DFT results

Cmc21 Al4CO4(110) on I-42d CuGaS2(103); r²SCAN+rVV10 with HSE06 band edges; VBM of the film relative to the substrate -1.88 eV; CBM of the film relative to the substrate 1.14 eV